DFT results

amorphous In-Ga-Zn oxide (In:Ga:Zn = 1:4:1), Ga atom (bonded to 3 O and 1 H; to 4 O without the defect; 1.66 Å from the defect) at an O vacancy holding one H (charge +1; as H on metal; the missing O was bonded to 1 In and 2 Ga; nearest metals Ga at 1.7 Å, Ga at 1.9 Å, In at 2.2 Å, Ga at 3.4 Å and In at 3.4 Å); r²SCAN (remark: such values missed their lab check; a learned potential made the glass); quadrupole coupling C_Q of ⁷¹Ga: -26.7 MHz; field-gradient asymmetry η: 0.64
near-interface interstitial H atom in the pseudomorphic Al0.25Ga0.75N-on-GaN(0001) stack, 2.5 Å into the Al0.25Ga0.75N from interface 1, the Ga face, (0001), of GaN against Al0.25Ga0.75N, bonded to 1 Ga + 1 N at charge +1, bonded to 1 Al + 2 Ga at charge -1; TASK (remark: one site in one model; one charge is only metastable; its depth differs with its charge; the same calculation in HSE06 missed its lab check); transition level above valence band of GaN (+1/0): 3.32 eV
the reaction C2H6* → 2 CH3* on Al/Rh-terminated RhAl(110); harmonic transition-state theory on RPBE//rev-vdW-DF2 (remark: the reactant is unbound in this method, so this means little); log10 of the forward rate constant in s⁻¹ (200 °C): -16.9; log10 of the forward rate constant in s⁻¹ (300 °C): -11.9; log10 of the forward rate constant in s⁻¹ (400 °C): -8.5
H interstitial in amorphous In-Zn-O (In:Zn = 5:1), 174-atom sample no. 5; HSE06 + transition-state theory with r2SCAN prefactors (remark: a learned potential made the glass; the activation energy is too high, to judge by measurements); log10 of the defect's diffusivity in cm²/s (charge +1, at 100 °C): -18.6; log10 of the defect's diffusivity in cm²/s (charge +1, at 200 °C): -14.8; log10 of the defect's diffusivity in cm²/s (charge +1, at 300 °C): -12.3; log10 of the defect's diffusivity in cm²/s (charge +1, at 400 °C): -10.5
reactant complex of the gas-phase protolysis Ir(EtCp)(chd) + HCl → Ir(chd)Cl + EtCpH, singlet; EtCpH: 1-ethylcyclopentadiene, chd: 1,3-cyclohexadiene; PW6B95-D3(BJ)//ωB97X-D3(BJ) (remark: not checked against measurements); enthalpy at 298 K relative to the separated reactants: -25.1 kJ/mol
amorphous In-Ga mixed oxide with a molar In-to-Ga ratio of 1:5, O atom (bonded to 3 Ga; 3.06 Å from the defect) at an O vacancy holding one H (charge +1; as H on metal; the missing O was bonded to 3 Ga; nearest metals Ga at 1.9 Å, Ga at 2.1 Å, Ga at 2.3 Å, In at 3.0 Å and Ga at 3.4 Å); HSE06 on r2SCAN geometries (remark: such values missed their lab check; a learned potential made the glass); quadrupole coupling C_Q of ¹⁷O: 7.58 MHz
Gd,Ge-codoped polar orthorhombic (Pca2_1) ZrO2 with Gd on 12.5% and Ge on 6.25% of the cation sites and compensating vacancies on 3.12% of the O sites, stress-free, one quasi-random Zr26Gd4Ge2O62 cell, single domain, axis 1 the long one and 3 along the polarization as counted from fluorite; LDA (remark: not checked against measurements; the polar phase is strongly distorted; functionals disagree widely); piezoelectric constant d33: -3.7 pm/V; piezoelectric constant d33,f of a clamped film (along c): -3.24 pm/V
SiH2(GeH3)-H + CH3CO3H reaction in water (Si-H bond oxidation, SiGe cluster model), 3 further explicit waters, etchant at 1 mol/L, multistep oxidation; r2SCAN-D4/SMD//B3LYP-D4 (remark: this method missed its lab check; the change with temperature is unreliable); log10 of the Eyring rate per bond in s⁻¹ (80 °C, 1 mol/L of etchant): -1.1
gaseous tricarbonyl(1,3-cyclohexadiene)ruthenium (Ru(chd)(CO)3), Ru atom (bonded to 7 C), isolated molecule; r2SCAN+rVV10; shortest bond length Ru-C: 1.91 Å; longest bond length Ru-C: 2.22 Å
H3PO4-promoted aqueous-phase hydrolysis of the Si-N linkage in the Si(NH2)3-NHSi(CH3)3 cluster representing SiCN, 3 further explicit waters, etchant at 1 mol/L, a second alternative to the lowest path found, associative path; PBE0-D3(BJ)/SMD//B3LYP-D4 (remark: this method missed its lab check; ωB97M-V's Si-N barriers are far below those from measured etch rates); Gibbs energy barrier at 25 °C (largest rise from the reactants or any minimum reached first): 94.2 kJ/mol
a-SiO2 (4.1 OH/nm²), reaction O-H* + MoCl5 → O-MoCl4* + HCl at a full inhibitor layer of acetic acid (bound by AcOH + OH* → C2H3O2* + H2O; 3.4 per nm²), less one molecule per cell,, 1.45 nm² cell; r2SCAN+rVV10 (remark: one patch of a glass that a learned potential made; the slab has a lower form); reacting H-Cl distance at the transition state: 1.45 Å; reacting Mo-O distance at the transition state: 2.04 Å; reacting O-H distance at the transition state: 1.38 Å; reacting Mo-Cl distance at the transition state: 2.74 Å
reaction of the SiO2 model cluster Si(OSiH3)2F-OSiH3 with two molecules of HF in water that breaks the Si–O bond, 3 further explicit waters, etchant at 1 mol/L, its parts already together, an alternative to the lowest path found, associative path; ωB97M-V/SMD//B3LYP-D4 (remark: this method missed its lab check); Gibbs energy barrier at 25 °C (largest rise from the reactants or any minimum reached first): 57.7 kJ/mol